Calculated properties

r2SCAN+rVV10 run on orthorhombic YCuS₂(100) on top of cubic strontium sulfide (100) finished: W_sep = 0.381 J m⁻², closest atomic contact across the interface = 2.82 Å, dipole potential step across the interface = 1.19 eV
r2SCAN+rVV10 run on TiN(001) on LaAlO3(11−20) (rhombohedral perovskite structure) (remark: this method failed a lab check: a work of adhesion's change between two substrates) finished: W_sep = 1.14 J m⁻², effective work of adhesion min(W_sep, 2γ_metal) = 1.14 J m⁻², angle of contact = 111 deg